Simulation summary

PBEsol gives Na3ClI2 (Imm2, no. 44) a lowest optical phonon at the zone centre (negative if imaginary) of 25.20 cm⁻¹.